Simulation summary

1. monoclinic NaLiCu2O4 (space group P2/m): r2SCAN+U bulk modulus 81 GPa
2. hexagonal InTe(10-11) surface (space group P63/mmc): r2SCAN+rVV10 surface formation energy 0.41 J/m2